* Ca5Pd4Au in P4/mmm, (101) slab, 13.7 Å thick film: HSE06 WF 3.3 eV
* Se, (001)-oriented slab, around 11 angstroms thick, outermost selenium swapped out for tellurium: rev-vdW-DF2 (remark: doubtful: the cells may differ in a second way, such as a distortion that only some of them made, so their differences needn't come from the stated change) WF 5.2 eV
* Zr6SnBi2 in P-62m, (10-10) surface, 6.7 Å film: HSE06 WF 3.7 eV
* La2Au2Ga in P4/mbm, (100) slab, 11.8 Å thick film: HSE06 WF 2.9 eV
* AgCu2Al2 in P4/mbm, (100) slab, 10.7 Å thick film: LDA WF 4.5 eV
* CrMnSe4, neutral Mn on the Cr site in a sheet, cell size N_atoms = 36: HSE06 (remark: doubtful: this k-mesh is coarse for a metal) WF 5.9 eV
* BaGa3 in P63/mmc, (10-11) surface, 14.5 Å film: WC WF 3.6 eV
* Nb2WSi2 in P4/mbm, (100) slab, 9.8 Å thick film: HSE06 WF 4.5 eV
* ScTiIrNi in F-43m, (110) slab, 8.8 Å thick film: HISS+SOC WF 3.8 eV
* SrPdAuSi2 in I-4m2, (100) slab, 8.7 Å thick film: HSE06 WF 3.9 eV
* NbFeSe2 in P21/c, two-dimensional crystal, N = 2 layers: r2SCAN+D3(BJ) WF 4.7 eV
* TiV6Mn2 in C2/m, (100) slab, 8.8 Å thick film: PBEsol WF 4.2 eV
* CaPtAl in P4/nmm, (100) slab, 4.2 Å thick film: PBEsol WF 2.8 eV
* Pd8AuIn2 in Immm, (001) slab, 6.0 Å thick film: HISS WF 4.6 eV
* LaPtAlSi2 in I4mm, (100) slab, 10.9 Å thick film: HISS WF 3.9 eV
* VCu2 in I4/mmm, (110) surface, 8.8 Å film: HISS WF 4.0 eV